Simulation summary

DFT (r2SCAN) gives the (110) surface of zinc-blende GaN in F-43m an E_surf of 2.02 J/m².